Calculated properties

β-Si3N4(0001) with 6.0 NH2 and 6.0 NH per nm², etch step (*N)2ZrF2 + H2O(g) → (*N)ZrF2(OH) + *NH (H2O breaking the Zr-N back bond; once the site has reacted with 1 HF; Zr in place of the reacting Si atom; the site also has a dative bond to *NH; the site also has a dative bond to *NH2), 1.50 nm² cell; transition-state theory on rev-vdW-DF2//r2SCAN+rVV10 (remark: r2SCAN+rVV10 missed its lab check on barriers); decadic logarithm of the barrier-crossing frequency per vacant site in s⁻¹ from the gas at 1 Torr and 25 °C: -10.5; decadic logarithm of the barrier-crossing frequency per vacant site in s⁻¹ from the gas at 1 Torr and 250 °C: -5.4; decadic logarithm of the barrier-crossing frequency per vacant site in s⁻¹ from the gas at 1 Torr and 600 °C: -2.5; log10 of the rate constant in s⁻¹ for passage from the adsorbed state through the TS at 25 °C: -9.0; log10 of the rate constant in s⁻¹ for passage from the adsorbed state through the TS at 250 °C: -0.2; log10 of the rate constant in s⁻¹ for passage from the adsorbed state through the TS at 600 °C: 4.5
substitutional Sn at a lattice site 0.8 Å below the stepped Ru(10-15) surface; RPBE on rescaled rev-vdW-DF2 geometries (remark: the same calculation in rev-vdW-DF2 missed its lab check on pure metals); substitution energy referenced to solid α-Sn and solid Ru: -1.28 eV; energy of segregation from the corresponding site 3.9 Å deep to this site (negative if favorable): -1.98 eV
amorphous In-Ga-Zn oxide (In:Ga:Zn = 2:1:2), Zn atom (with a share of the trapped electrons; neighbours O at 2.02, 2.07 and 2.08 Å; nearest metal Zn at 2.51 Å; 1.6 Å from the defect) at an O vacancy (charge 0; the missing O was bonded to 2 In and 2 Zn; nearest metals Zn at 1.6 Å, Zn at 1.7 Å, In at 1.9 Å, In at 2.6 Å and Ga at 3.4 Å); r2SCAN ΔSCF (remark: not checked against measurements; a learned potential made the glass); EB(Zn 2p) − ⟨EB(Zn 2p, defect-free film)⟩: 0.24 eV
gas-phase reaction Al(Me-amd)(C2H5)2 → Al(Me-amd)(C2H5) + C2H5, Me-amd: N,N'-dimethylacetamidinate; a collision-limit estimate on CCSD(T)//PBE0-D3(BJ) with Lindemann falloff (remark: not checked against measurements); log10(k_max / s⁻¹) at 300 °C in 100 Pa N2, with k_max an upper bound on the rate constant: -10.0
quartz (silicon(IV) oxide) (#154), defect pair of a N-on-O substitution and a B-on-Si substitution (NO–BSi), charge +1, spin 1/2, about C1 symmetry, nucleus: O with 1 B at 1.32 Å and 1 Si at 1.65 Å, 2.4 Å from the atom with the most spin; PBEsol on HSE06 geometries; ¹⁷O A_iso: -9.57 MHz; ¹⁷O anisotropic HFCC A_aniso (A∥ = A_iso + 2A_aniso): -2.35 MHz; CQ(¹⁷O): -4.79 MHz; spin density integrated over the atom's Voronoi cell: 0.014 electrons
gas-phase dissociative electron attachment e⁻ + ZrCl2(OtBu) → ZrCl2 + OtBu⁻; B2GP-PLYP-D3(BJ)//ωB97X-D3(BJ) (remark: not checked against measurements); minimum energy thermochemically required for the reaction at 0 K: 3.73 eV
gaseous Si(SiMe3)F3, name: trifluoro(trimethylsilyl)silane; r2SCAN-D4//ωB97X-D3(BJ) (remark: this method's mean absolute error is over its lab check's limit); ionization energy without geometry relaxation: 10.06 eV
gas-phase ion-pair formation e⁻ + 1,3-C4F6 → CF2CFCFCF⁺ (rearranged) + F⁻ + e⁻, parent molecule: hexafluoro-1,3-butadiene; B2GP-PLYP-D3(BJ)//ωB97X-D3(BJ) (remark: not checked against measurements); minimum energy thermochemically required for the reaction at 0 K: 9.16 eV
Σ5 (430)/(100)[001] asymmetric tilt grain boundary in rock-salt MgO; hybrid DFT (HSE06) (remark: from thin grains and few k-points, so it can be tenths of an eV off; the two grains' band edges are offset, which narrows the gap); calculated Eg: 5.12 eV; EHO − E_VBM(bulk): -0.01 eV; lowest unoccupied level relative to the bulk conduction band minimum: -1.41 eV
gaseous MoOCl(OH)⁺, doublet, cation of: chloro(hydroxo)oxomolybdenum; ωB97X-D3(BJ); Hirshfeld Nα − Nβ for the Cl atom: 0.04; sum of Hirshfeld spin populations on O and H of the hydroxo ligand: 0.04
wurtzite GaN with Gd on 16.7% of the cation sites, (0001) film at +1% biaxial strain, one quasi-random Ga40Gd8N48 cell, uniform polarization reversal through the layered hexagonal structure; DFT (PBEsol) (remark: not checked against measurements); energy barrier to polarisation reversal, ΔEb: 390.7 meV per formula unit; relative energy of the reversed state (initial state = 0, dopants not redistributed): 2.8 meV per formula unit
the aqueous cleavage of the In-O bond of [In(OH)3-OSi(OH)3]⁻ (a cluster model of a silicate of In) by water, 3 further explicit waters, in pure water, hydrolysis; LC-ωPBE-D3(BJ)/SMD//B3LYP-D4 (remark: this method missed its lab check; the change with temperature is unreliable; the metal has fewer neighbors than in many solids, so may react far more easily than its film; the metal may hold too few waters; ωB97M-V's barriers on metals are below measured ones; forms with a further bridge, which can be much lower, were left out); log10 of the Eyring rate constant per bond (s⁻¹) in pure water at 80 °C: 7.7; log10 of the Eyring rate constant per bond (s⁻¹) in pure water at 160 °C: 6.8